- In2NiCa in Cmcm: r²SCAN+rVV10 density of states within about 0.2 eV of the Fermi energy 0.435 states/eV per atom
- Nb2Ti in I4/mmm: r²SCAN+SOC density of states within about 0.2 eV of the Fermi energy 1.744 states/eV per atom, average electron speed at the Fermi level 3.212 10⁵ m/s
- (110)-oriented ordered PdGe0.5Si0.5 surface in P4mm, t_film = 19.3 Å: OFR2 density of states within about 0.2 eV of the Fermi energy 0.243 states/eV per atom
- RuMoGe, (11-20) film, with a thickness of about 8 Å, orientation given in the ordered crystal's own axes: HSEsol density of states within about 0.2 eV of the Fermi energy 0.670 states/eV per atom